First-principles data

With DFT (r2SCAN), we obtain for cubic Laves phase ZrIr$_2$ an elastic shear modulus of 132.5 GPa and a Young's modulus (Y) of 341 GPa.

Calculations on tetragonal ordered W$_{0.25}$Mo$_{0.75}$Si$_2$ [P4/mmm, tetragonal] with DFT (r2SCAN) yield an elastic shear modulus of 199 GPa and a Young's modulus (Y) of 460 GPa.

Calculations on LuGd3As4 [Pm-3m] with DFT (r2SCAN) yield an elastic shear modulus of 57 GPa and a Young's modulus (Y) of 137 GPa.

Calculations on hexagonal RbMoAs [P6$_3$/m, hexagonal] with DFT (r2SCAN) yield an elastic shear modulus of 10 GPa and a Young's modulus (Y) of 24 GPa.

With DFT (r2SCAN), we obtain for trigonal MgBe$_2$P$_2$ [P$\bar{3}$m1, trigonal] an elastic shear modulus of 64.4 GPa and a Young's modulus (Y) of 157 GPa.

Calculations on hexagonal SrCu$_2$ [P6/mmm, hexagonal] with DFT (r2SCAN) yield an elastic shear modulus of 24 GPa and a Young's modulus (Y) of 63 GPa.

Calculations on florenskyite (TiFeP) with DFT-PBE yield an elastic shear modulus of 126.9 GPa and a Young's modulus (Y) of 318 GPa.

Calculations on tetragonal Bi$_2$InO$_4$Cl [P4/mmm, tetragonal] with DFT (r2SCAN) yield an elastic shear modulus of 33 GPa and a Young's modulus (Y) of 88 GPa.